First-principles data

## Ce1 O1 P1 Pt1 (space group P4/nmm, No. 129), pressure: 16 GPa
r²SCAN results
cell volume per atom: 14.6 Å³/atom

## O3 Sb1 Sc1 (space group R3m, No. 160)
HSE results
cell volume per atom: 14.9 Å³/atom

## Hf3 N8 Si3 (space group R3, No. 146)
PET-OMAD-S (machine-learned potential) results
cell volume per atom: 11.6 Å³/atom

## Mg2Cd3ZnS6 (space group P2/m), -3% uniaxial strain along [001]
r²SCAN results
cell volume per atom: 18.8 Å³/atom